When tetragonal Cd2SnSiP4 [I-4, no. 82] is calculated with a thermal average over PBEsol's bands (fitted to HSE06's, with spin-orbit coupling), the m*_h,cond (HSE06 bands) is 0.621 m0. We ran a thermal average over PBEsol's bands (fitted to HSE06's) on rhombohedral ordered In1.5Al0.5O3 [R-3, no. 148] and found that its m*_h,cond (HSE06 bands) is 3.905 m0. When tetragonal AgZn2GaSe4 [I-42m, no. 121] is calculated with a thermal average over PBEsol's bands (fitted to HSE06's, with spin-orbit coupling), the m*_h,cond (HSE06 bands) is 0.761 m0. We ran a thermal average over PBEsol's bands (fitted to HSE06's, with spin-orbit coupling) on tetragonal MgCdSn2P4 [I-4, no. 82] and found that its m*_h,cond (HSE06 bands) is 0.584 m0. When MgGeAs2 [I-42d] is calculated with a thermal average over PBEsol's bands (fitted to HSE06's, with spin-orbit coupling), the m*_h,cond (HSE06 bands) is 0.363 m0. We ran a thermal average over PBEsol's bands (fitted to HSE06's) on MgMoN2 [P63/mmc] and found that its m*_h,cond (HSE06 bands) is 0.432 m0. When tetragonal AgCd2InS4 [I-42m, no. 121] is calculated with a thermal average over PBEsol's bands (fitted to HSE06's, with spin-orbit coupling), the m*_h,cond (HSE06 bands) is 0.969 m0. When trigonal CsKAg2Te2 [P-3m1, no. 164] is calculated with a thermal average over PBEsol's bands (fitted to HSE06's, with spin-orbit coupling), the m*_h,cond (HSE06 bands) is 0.221 m0. We ran a thermal average over PBEsol's bands (fitted to HSE06's, with spin-orbit coupling) on β-InSe and found that its m*_h,cond (HSE06 bands) is 0.382 m0. When monoclinic Cs3ErTe3 [C2/m, no. 12] is calculated with a thermal average over PBEsol's bands (fitted to HSE06's), the m*_h,cond (HSE06 bands) is 3.269 m0. When half-Heusler ScAuSn [F-43m] is calculated with a thermal average over PBEsol's bands (fitted to HSE06's, with spin-orbit coupling), the m*_h,cond (HSE06 bands) is 0.468 m0. We ran a thermal average over PBEsol's bands (fitted to HSE06's) on CaSnO3 [R-3] and found that its m*_h,cond (HSE06 bands) is 3.545 m0. When tetragonal Ag2Cu2TiS4 [I-42m, no. 121] (carriers: both) is calculated with a thermal average over PBEsol's bands (fitted to HSE06's, with spin-orbit coupling), the m*_h,cond (HSE06 bands) is 0.863 m0.